Computed values

According to DFT (PBEsol), Ir5RhCo4 [Amm2] has a mean Ir–neighbor distance (12 nearest neighbors) of 2.614 angstrom.